First-principles data

Within HSE06+SOC, holes in chalcopyrite MgGeAs<sub>2</sub> is found to have a Seebeck coefficient at 900 K (doping 1e+18 per cm³) of 632 μV/K, a Seebeck coefficient at 900 K (doping 1e+19 per cm³) of 436 μV/K, a Seebeck coefficient at 900 K (doping 1e+20 per cm³) of 257 μV/K and a Seebeck coefficient at 900 K (doping 1e+21 per cm³) of 117 μV/K.